Q: What does LAK on r2SCAN geometries give for an In atom (bonded to 6 O; to 5 O without the defect; 2.72 Å from the defect) at an O vacancy (charge +2; the missing O was bonded to 2 In and 1 Zn; nearest metals In at 2.3 Å, Zn at 2.3 Å, In at 2.7 Å, Zn at 2.8 Å and Zn at 2.9 Å) in amorphous oxide of In and Zn in the atomic ratio 1:3 (remark: such values missed their lab check, which had only other elements; a learned potential made the glass; the sign means little, as η is near 1)?
A: The ¹¹⁵In quadrupolar coupling constant C_Q is 258 MHz.

Q: What does r2SCAN with HSE06 band edges give for a Rh dopant on a Si site (Rh_Si) in β-Si₃N₄ (remark: a further charge may be stable)?
A: The q_max (stable charge states) is 1 e.

Task: estimate the PBE0-D3(BJ)//ωB97X-D3(BJ) result for the gas-phase dissociative electron attachment e⁻ + GeH3(SiMe3) → GeH2(SiMe3) + H⁻ (remark: not checked against measurements).
Answer: thermodynamic threshold energy at 0 K 2.73 eV

Task: estimate the r2SCAN+rVV10//rev-vdW-DF2 result for the reaction HCHO* → HCO* + H* on Al-terminated γ-TiAl(110) (remark: the same calculation in rev-vdW-DF2 missed its lab check; the slab's lower magnetic state isn't used).
Answer: transition-state energy relative to the adsorbed reactant 0.81 eV and transition-state energy referenced to the vapour-phase reactant -1.46 eV

Task: estimate the r2SCAN + dilute-defect thermodynamics result for the Hf self-interstitial (Hfᵢ) in HfAl in Cmcm (in an open site, not as a dumbbell, lowest such form found) (remark: not checked against measurements).
Answer: effective formation energy at 300 °C in the stoichiometric crystal 4.40 eV, apparent activation energy of defect formation at 300 °C for a 0.2 at.% Al excess 5.07 eV and apparent activation energy of defect formation at 300 °C for a 0.2 at.% Hf excess 3.73 eV

Q: What does r²SCAN give for an O-vacancy defect with 2 added F near the interface of amorphous SiO₂ on amorphous InGaZnO₄, model 2 (5.7 Å into the amorphous SiO2 from interface 1) (remark: one site in one model; not checked against measurements)?
A: The binding energy of 2 F atoms relative to separate interstitials 5.4 Å into amorphous SiO₂ (positive if bound), Fermi level at the amorphous InGaZnO₄ valence-band edge is 6.14 eV, the interstitial-F binding energy (positive if bound) relative to 2 separate F_i 5.4 Å into amorphous SiO₂, Fermi energy at the a-InGaZnO₄ gap center is 7.65 eV and the dissociation energy into 2 separate interstitial F atoms 5.4 Å into amorphous SiO₂ (positive if bound), Fermi level at the conduction band minimum of amorphous InGaZnO₄ is 7.02 eV.

Task: estimate the PBEsol + Landauer transport result for the Mo-terminated A15 Mo3Si(001) / 7 O atoms per nm² / Mo2Si-terminated A15 Mo3Si(001) junction (listed from the bottom up, close-packed rows parallel) (remark: the same calculation in r2SCAN missed its lab check on sharp joins of pure metals; an idealized interface; may not be converged).
Answer: resistance–area product (RA) 1.51 fΩ m², mean reflection coefficient for electrons 54.6 % and area-normalised Landauer conductance, G/A 0.3614 ×10¹⁵ S/m²

Q: What does RPBE//rev-vdW-DF2 give for cyclo[CH(O)CHCHCHCH](ads) → CHCHCHCHCHO(ads) on Mo(110) (remark: not checked against measurements)?
A: The reaction energy at infinite separation of the adsorbed species is -0.37 eV.